DFT results

InGaZnO4 (amorphous), In atom (bonded to 6 O; 3.63 Å from the defect) at an O vacancy holding one H (charge +1; as H on metal; the missing O was bonded to 3 In and 1 Ga; nearest metals In at 1.9 Å, In at 2.1 Å, Ga at 2.4 Å, In at 2.4 Å and Ga at 3.3 Å) / r2SCAN meta-GGA (remark: such values missed their lab check, which had only other elements; a learned potential made the glass; includes a lasting rearrangement of the glass) / C_Q(¹¹⁵In) 216 MHz / asymmetry parameter η of the electric field gradient tensor 0.58